Calculated properties

[r2SCAN+rVV10] co-substituted orthorhombic HfO2 (space group Pbcn, No. 60) with 6.25% La occupancy of the cation sites and 3.12% H occupancy of the anion sites, 0 GPa, Hf30La2O62H2 quasirandom supercell, single configuration: effective coordination number of hydrogen = 2.7, mean bond length of hydrogen atoms = 2.089 Å